| compound | theory | remark | result |
|---|---|---|---|
| rhombohedral La4Ti3O12(0001) covered by cubic PrMg(100), lattice match 4 | r2SCAN+rVV10 | - | smallest cross-interface atomic separation 2.39 angstrom; interface dipole 0.625 eV |
| monoclinic NdSe2(100) covered by orthorhombic ZrSi2(010) | r2SCAN+rVV10 | this method failed a lab check: work of separation | work of separation W_sep 1.50 J/m^2 |
| orthorhombic Sr2Si(100) deposited on tetragonal TaBO4(110) | r2SCAN+rVV10 with HSE06 band edges | - | valence band step from TaBO4 to Sr2Si 4.64 eV; conduction band step from TaBO4 to Sr2Si 0.139 eV |
| cubic ZnS(100) deposited on orthorhombic Bi2TeO6(010) | r2SCAN+rVV10 with HSE06 band edges | - | valence band step from Bi2TeO6 to ZnS 1.72 eV; conduction band step from Bi2TeO6 to ZnS 2.15 eV |
| spinel-structured ZnGa2O4(001) with a Mo(110) overlayer | r2SCAN+rVV10 | this method failed a lab check: a work of adhesion's change between two substrates | work of separation W_sep 1.63 J/m^2; adhesion work (no more than twice the surface energy of the metal) 1.63 J/m^2; contact angle 121 deg |
| rhombohedral KTbS2(10-14) deposited on tetragonal BaTiO3(210) | r2SCAN+rVV10 with HSE06 band edges | 4f levels left out | valence band step from BaTiO3 to KTbS2 0.922 eV; conduction band step from BaTiO3 to KTbS2 0.778 eV |
| tetragonal Ca4As2O(001) covered by cubic Ca(100) | r2SCAN+rVV10 | this method failed a lab check: work of separation | work of separation W_sep 0.678 J/m^2 |
| Ba3Ti on amorphous ZrO2 | r²SCAN | a learned potential made the glass; this method failed a lab check: effective work function on HfO₂ | effective metal work function 3.53 eV |